Simulation summary

r2SCANh gives Na2InAlSn4 (space group P21) a formation energy from the elements of -0.19 eV atom⁻¹.